Computed values

one-shot HSE06 on r2SCAN+rVV10 orbitals and geometries predicts that a free-standing (01-11) film of 6 cation layers cut from hexagonal (P-3m1) La2O3 (indexed on a 3.9 × 3.9 × 6.1 Å cell, 2×1 cell, with 3 HCl taken up on each face per 55 Å² cell) (remark: not checked against measurements) has a surface formation energy (mean of both faces, relative to the crystal and free HCl at 0 K) of -0.85 J m-2, an energy relative to the bulk hexagonal (P-3m1) phase and free HCl at 0 K of -242.1 meV per cation and a binding energy per adsorbed HCl relative to the pristine film (negative for favorable binding) of -1.735 eV.